Simulation summary

Q: What does CAM-B3LYP give for arsenic at the oxygen position (site 4 of 4) in monoclinic Ba2VO4 [No. 14] (substituted fraction x = 1/16)?
A: The computed maximum gap around the Fermi energy is 5.589 eV, the computed HOMO-LUMO energy gap ΔEHL is 5.589 eV, the total spin magnetic moment of the cell is 3 Bohr magnetons and the largest local spin magnetic moment μ_spin is 0.763 Bohr magnetons.

Q: What does PBEsol give for orthorhombic Au2Ag3 [No. 71]?
A: The E_f is -0.05 eV atom⁻¹.

Task: estimate the r2SCAN result for monoclinic Cs2PbSn2Te4(0 1 0) [No. 12] (slab thickness = 4.4 Å).
Answer: E_vac − E_CBM 3.59 eV

Q: What does vdW-DF-cx give for tetragonal RbMnSe2(1 0 0) [No. 119] (slab thickness = 3.9 Å)?
A: The density of electronic states g(E) within roughly 0.2 eV on either side of the Fermi level is 0.270 states/eV per atom, the spin polarization ratio near the Fermi energy is 99.98 % and the largest local spin magnetic moment μ_spin is 3.758 Bohr magnetons.